Computed values

- Na₂Ho₃F₁₁ (P1): DFT-PBEsol volume 13.5 Å³ per atom